Calculations on a sheet of 3R-MoTe<sub>2</sub> (1L) with PET-MAD-S 1.6 (machine-learned potential) (remark: doubtful: it includes the strain energy of another functional's geometry) yield a ΔH<sub>f</sub> of -0.29 eV atom⁻¹.